DFT results

We ran DFT-r2SCAN on a defect pair of Be incorporated on the Si sublattice and Mg incorporated on the Si sublattice in 4H-SiC (space group P6_3mc, no. 186) (4H polytype, charge -2, on the Si site with 4 C at 1.88 to 1.89 Å) (remark: such values missed their lab check; the ground state's spin is unsure) and found that its initial-state Si 2p binding-energy shift from the perfect crystal (one atom 2.7 Å from the defect's centre) is -0.78 eV, its initial-state C 1s binding-energy shift from the perfect crystal (one atom 3.3 Å from the defect's centre) is -0.14 eV, its initial-state Si 2p binding-energy shift from the perfect crystal (one atom 3.4 Å from the defect's centre, the lower in value of 2 sorts there) is -0.92 eV, its initial-state Si 2p binding-energy shift from the perfect crystal (mean over 2 atoms 3.4 Å from the defect's centre, the higher in value of 2 sorts there) is -0.84 eV, its initial-state C 1s binding-energy shift from the perfect crystal (one atom 3.4 Å from the defect's centre) is -1.56 eV and its initial-state Si 2p binding-energy shift from the perfect crystal (mean over 2 atoms 4.0 Å from the defect's centre) is -0.84 eV.
We ran DFT-r2SCAN on N on O's site next to Si on Hf's site in HfSiO4 (space group I41/amd) (charge +3) (remark: such values missed their lab check; the frozen core may make Si's shifts 10 to 20% too large) and found that its initial-state Si 2p binding-energy shift from the perfect crystal (one atom 1.4 Å from the defect's centre) is 2.77 eV, its initial-state Si 2p binding-energy shift from the perfect crystal (one atom 3.1 Å from the defect's centre) is 1.52 eV and its initial-state Si 2p binding-energy shift from the perfect crystal (one atom 3.8 Å from the defect's centre) is 1.16 eV.
When a defect pair of Al incorporated on the Si sublattice and an interstitial Cu atom in α-quartz SiO2 (charge 0) is calculated with DFT-r2SCAN (remark: such values missed their lab check), the initial-state Si 2p binding-energy shift from the perfect crystal (one atom 4.0 Å from the defect's centre) is 0.47 eV and the initial-state Si 2p binding-energy shift from the perfect crystal (one atom 4.1 Å from the defect's centre) is 0.56 eV.